Crystal, Space group, System, Theory, Remark, Result
"one Au atom on free-standing pristine monolayer 1H-MoS2, at 6% biaxial tension", -, where it lands, r²SCAN+rVV10, -, Au Bader charge 0.13 e; nearest-neighbour Au–S distance 2.24 angstrom
tantalum disilicide, "P6222, no. 180", "vacancy-assisted Au migration, on Si's site, paired with a vacancy of Si", r2SCAN, -, net Bader charge of the Au atom in the transition state -1.10 e; m_Au at the TS 0.0 μB; transition-state relaxation volume 7.4 Å3; nearest gold-silicon distance at the transition state 2.57 angstrom; nearest gold-tantalum distance at the transition state 2.70 angstrom
single interstitial Au atom in a-Ta50C25N25, -, "relaxed from the largest voids, mean over sites", r2SCAN, a learned potential made the glass, net Bader charge on Au at the saddle point of the lowest-barrier jump -0.64 e; Bader volume of Au at the transition state of the easiest hop 20.5 Å3; on-site magnetic moment of gold at the saddle point of the lowest-activation-energy hop 0.0 μB; first-neighbor distance of Au at the saddle of the hop with the lowest activation energy 2.16 angstrom
one Au atom on free-standing monolayer graphene with a single C vacancy at 2% biaxial stretching, -, where it lands, r²SCAN+rVV10, -, Au Bader charge 0.29 e; m_Hirshfeld(Au) 0.36 μB; total magnetization 1 μB; nearest-neighbour Au–C distance 2.01 angstrom
"single Au atom on free-standing monolayer 1H-MoSe2 with a V_MoSe3 vacancy complex (one Mo and three neighbouring Se, cut from the upper face)", -, where it lands from above, r²SCAN+rVV10, -, Au Bader charge -0.24 e; m_Hirshfeld(Au) 0.01 μB; total magnetization 1 μB; nearest-neighbour Au–Se distance 2.61 angstrom; nearest-neighbour Au–Mo distance 2.67 angstrom
single interstitial Au atom in a-Pd78Cu6Si16, -, "relaxed from the largest voids, mean over sites", r2SCAN, a learned potential made the glass, net Bader charge on Au at the saddle point of the lowest-barrier jump -0.31 e; Bader volume of Au at the transition state of the easiest hop 18.0 Å3; on-site magnetic moment of gold at the saddle point of the lowest-activation-energy hop 0.0 μB; first-neighbor distance of Au at the saddle of the hop with the lowest activation energy 2.48 angstrom
Au/1H-WSe2 free-standing monolayer with two adjacent top-face Se monovacancies (one Au atom), -, where it lands from above, r²SCAN+rVV10, -, Au Bader charge -0.35 e; m_Hirshfeld(Au) 0.07 μB; total magnetization 1 μB; nearest-neighbour Au–W distance 2.69 angstrom